At the TASK on r²SCAN geometries level, Zn2SnO4 (P4122) doped with Ce on 3.12% of the Zn sites (7.7×10²⁰ cm⁻³) (r2SCAN cell dimensions of the dopant-free crystal, periodic neutral dopants on 4-coordinate sites with O ligands, spin-orbit effects excluded) (remark: not checked against measurements; the relaxation didn't fully converge) shows a mean energy of the second-lowest majority-spin Ce f level in the conduction band (above the valence band edge) of 4.64 eV, a bottom of the second-lowest majority-spin Ce f level in the conduction band (above the valence band edge) of 4.37 eV, a top of the second-lowest majority-spin Ce f level in the conduction band (above the valence band edge) of 4.88 eV, a filling of the second-lowest majority-spin Ce f level in the conduction band of 0.0 % and a share on Ce of the second-lowest majority-spin Ce f level in the conduction band of 89 %.